Crystal, Case, Functional, Remark, Result
"initially bare rutile SnO2(110), after replacing 3.1 O per nm² by S", "reaction O(surface) + H2S(g) → S(surface) + H2O(g), 1.29 nm² cell", rev-vdW-DF2//r2SCAN+rVV10, not checked against measurements; sensitive to the slab's thickness, "cumulative average reaction energy up to this coverage, starting from zero -0.58 eV; ΔEr averaged over the coverage interval starting at 2.3 nm⁻² and ending at this coverage -0.48 eV"
clean Pd(111) surface after uptake of 1.3 Cl atoms/nm², "reaction 1/2 Cl2(g) → Cl(surface), 0.79 nm² cell", RPBE//r2SCAN+rVV10, r2SCAN+rVV10 missed its lab check; its electronic state is in doubt; r2SCAN+rVV10's magnetism here may be an artefact, "cumulative average reaction energy up to this coverage, starting from zero -1.31 eV"
"initially bare tetragonal SrTiO3(001), TiO2-ended, after adsorbing 2.5 HCl per nm²", "reaction HCl(g) → HCl(surface, split or whole), 1.21 nm² cell", rev-vdW-DF2//r2SCAN+rVV10, not checked against measurements, "cumulative average reaction energy up to this coverage, starting from zero -1.62 eV; ΔEr averaged over the coverage interval starting at 0.8 nm⁻² and ending at this coverage -1.57 eV"
clean Rh(111) surface after uptake of 1.3 F atoms/nm², "reaction HF(g) → F(surface) + 1/2 H2(g), 0.75 nm² cell", rev-vdW-DF2//r2SCAN+rVV10, r2SCAN+rVV10 missed its lab check; its electronic state is in doubt; r2SCAN+rVV10's magnetism here may be an artefact, "cumulative average reaction energy up to this coverage, starting from zero 0.13 eV"
"rearranged form of bare β-Si3N4(0001), after adsorbing 4.0 Cl per nm²", "reaction 1/2 Cl2(g) → Cl(surface), 1.50 nm² cell", rev-vdW-DF2//r2SCAN+rVV10, "not checked against measurements; a rebuilt layer, which a real surface needn't reach; its edge-sharing tetrahedra may be unusually reactive", "cumulative average reaction energy up to this coverage, starting from zero -2.30 eV; ΔEr averaged over the coverage interval starting at 2.7 nm⁻² and ending at this coverage -2.68 eV"
H-terminated 4H-SiC(0001) (one H per top Si) with 6.1 H per nm² replaced by I, "reaction H(surface) + HI(g) → I(surface) + H2(g), 0.98 nm² cell", RPA@PBEsol//r2SCAN+rVV10, r2SCAN+rVV10 missed its lab check on metals; on the hexagonally stacked one of this polytype's two terraces, "cumulative average reaction energy up to this coverage, starting from zero -0.44 eV"
"initially bare NbN(100), after adsorbing 15.5 H per nm²", "reaction H(g) → H(surface), 0.78 nm² cell", RPBE//r2SCAN+rVV10, "not checked against measurements; a rebuilt layer, which a real surface needn't reach", "cumulative average reaction energy up to this coverage, starting from zero -2.31 eV"
clean Co(0001) surface after uptake of 6.3 H atoms/nm², "reaction 1/2 H2(g) → H(surface), 0.63 nm² cell", r2SCAN+rVV10, this method missed its lab check, "cumulative average reaction energy up to this coverage, starting from zero -0.63 eV; ΔEr averaged over the coverage interval starting at 4.8 nm⁻² and ending at this coverage -0.63 eV"
initially clean α-Al2O3(1-102) surface after adsorption of 1.6 HBr molecules per nm², "reaction HBr(g) → HBr(surface, split or whole), 1.22 nm² cell", rev-vdW-DF2//r2SCAN+rVV10, not checked against measurements, "cumulative average reaction energy up to this coverage, starting from zero -1.87 eV; ΔEr averaged over the coverage interval starting at 0.8 nm⁻² and ending at this coverage -1.89 eV"
"initially bare Ta(110), after adsorbing 1.1 O per nm²", "reaction H2O(g) → O(surface) + H2(g), 0.92 nm² cell", RPBE//r2SCAN+rVV10, r2SCAN+rVV10 missed its lab check, "cumulative average reaction energy up to this coverage, starting from zero -2.20 eV"
"initially bare Cu(100), after adsorbing 1.0 F per nm²", "reaction F(g) → F(surface), 1.01 nm² cell", r2SCAN+rVV10, this method missed its lab check, "cumulative average reaction energy up to this coverage, starting from zero -4.17 eV"
"Cl-passivated Ge(100)-(2×1), one Cl per dimer atom, with 12.5 O per nm² adsorbed", "reaction 1/2 O2(g) → O(surface), 1.28 nm² cell", r2SCAN+rVV10, "this method missed its lab check on metals; a rebuilt layer, which a real surface needn't reach", "cumulative average reaction energy up to this coverage, starting from zero -2.56 eV; ΔEr averaged over the coverage interval starting at 6.2 nm⁻² and ending at this coverage -2.60 eV"
"initially bare monoclinic WO3(001), after adsorbing 2.8 HCl per nm²", "reaction HCl(g) → HCl(surface, split or whole), 1.08 nm² cell", r2SCAN+rVV10, not checked against measurements, "cumulative average reaction energy up to this coverage, starting from zero -0.92 eV; ΔEr averaged over the coverage interval starting at 1.8 nm⁻² and ending at this coverage -0.92 eV"
"initially bare Nb(110), after adsorbing 3.3 Br per nm²", "reaction Br(g) → Br(surface), 0.92 nm² cell", r2SCAN+rVV10, this method missed its lab check, "cumulative average reaction energy up to this coverage, starting from zero -4.74 eV"
"fluorinated monoclinic ZrO2(001) surface bearing 7.5 bridging F/nm², after 2.8 O/nm² were each substituted by 2 F", "reaction O(surface) + F2(g) → 2 F(surface) + 1/2 O2(g), 1.07 nm² cell", HSE06//r2SCAN+rVV10, "not checked against measurements; a rebuilt layer, which a real surface needn't reach", "cumulative average reaction energy up to this coverage, starting from zero -4.71 eV"
"GaAs(110) surface carrying 11.8 adsorbed bromine atoms per nm², with no adsorbates beforehand", "reaction HBr(g) → Br(surface) + 1/2 H2(g), 1.35 nm² cell", RPBE//r2SCAN+rVV10, "r2SCAN+rVV10 missed its lab check on metals; a rebuilt layer, which a real surface needn't reach", "cumulative average reaction energy up to this coverage, starting from zero -0.49 eV"
"Cl-for-OH exchanged GaN(10-10) at 6.1 per nm², with one OH on each top Ga and one H on each top N before the exchange", "reaction OH(surface) + HCl(g) → Cl(surface) + H2O(g), 0.99 nm² cell", HSE06//r2SCAN+rVV10, not checked against measurements, "cumulative average reaction energy up to this coverage, starting from zero -0.42 eV; ΔEr averaged over the coverage interval starting at 4.1 nm⁻² and ending at this coverage -0.30 eV"
"TiN(100) surface carrying 11.2 adsorbed iodine atoms per nm², with no adsorbates beforehand", "reaction 1/2 I2(g) → I(surface), 0.71 nm² cell", r2SCAN+rVV10, "not checked against measurements; a rebuilt layer, which a real surface needn't reach", "cumulative average reaction energy up to this coverage, starting from zero -1.03 eV; ΔEr averaged over the coverage interval starting at 8.4 nm⁻² and ending at this coverage -0.06 eV"
"fluorinated bixbyite Y2O3(111), with 3.1 bridging F per nm², after adsorbing 1.0 HF per nm²", "reaction HF(g) → HF(surface, split or whole), 1.94 nm² cell", rev-vdW-DF2//r2SCAN+rVV10, not checked against measurements, "cumulative average reaction energy up to this coverage, starting from zero -2.22 eV; ΔEr averaged over the coverage interval starting at 0.5 nm⁻² and ending at this coverage -2.30 eV"
"initially bare α-MoO3(010), after replacing 3.1 O per nm² by S", "reaction O(surface) + H2S(g) → S(surface) + H2O(g), 1.29 nm² cell", (RPA+rSE)@PBEsol//r2SCAN+rVV10, not checked against measurements; rSE may overbind here; the slab may be too thin, "cumulative average reaction energy up to this coverage, starting from zero -0.01 eV"
clean Ru(10-10) surface after uptake of 17.4 S atoms/nm², "reaction 1/2 S2(g) → S(surface), 0.92 nm² cell", RPBE//r2SCAN+rVV10, "r2SCAN+rVV10 missed its lab check; a rebuilt layer, which a real surface needn't reach; r2SCAN+rVV10's magnetism here may be an artefact", "cumulative average reaction energy up to this coverage, starting from zero -1.48 eV; ΔEr averaged over the coverage interval starting at 13.1 nm⁻² and ending at this coverage -0.45 eV"
"diamond(111), with one H on each top C atom, after replacing 18.3 H per nm² by Cl", "reaction H(surface) + 1/2 Cl2(g) → Cl(surface) + 1/2 H2(g), 0.88 nm² cell", RPBE//r2SCAN+rVV10, "r2SCAN+rVV10 missed its lab check on metals; a rebuilt layer, which a real surface needn't reach", "cumulative average reaction energy up to this coverage, starting from zero 1.19 eV"
hexagonal La2O3(0001) + 3.3 HBr/nm² (adsorbed on the bare surface), "reaction HBr(g) → HBr(surface, split or whole), 1.20 nm² cell", HSE06//r2SCAN+rVV10, "not checked against measurements; a rebuilt layer, which a real surface needn't reach", "cumulative average reaction energy up to this coverage, starting from zero -2.30 eV; ΔEr averaged over the coverage interval starting at 1.7 nm⁻² and ending at this coverage -2.56 eV"
clean Mo(100) surface after uptake of 5.1 Br atoms/nm², "reaction Br(g) → Br(surface), 0.79 nm² cell", r2SCAN+rVV10, this method missed its lab check; r2SCAN+rVV10's magnetism here may be an artefact, "cumulative average reaction energy up to this coverage, starting from zero -4.41 eV"